## cubic CsPbBr3 (Pm-3m), +1% uniaxial strain along [110]
GGA-PBE results
ΔE vs. the undeformed cell: 0.188 meV/atom
uniaxial stress (tension positive): 0.145 GPa